Calculated properties

CdPbSeTe [P3m1] (pressure: 4.5 GPa) was studied in HSE06+D3(BJ), where its atomic volume equals 28.4 Å3/atom.